When ordered Hf$_{0.25}$Zr$_{0.75}$C (Pm$\bar{3}$m, cubic) is calculated with DFT-LDA (remark: doubtful: it includes the strain energy of another functional's geometry), the energy of mixing from ZrC and HfC in the Fm-3m structure is 4.667 meV/atom.